Computed values

- tetragonal FeIrTi₂ in P4/mmm, No. 123: DFT (r2SCAN) rigidity modulus 96 GPa, elastic modulus 247 GPa
- monoclinic Cu₂FO₂Rh in P2₁/m, No. 11: DFT (r2SCAN) ΔHf -0.94 eV/atom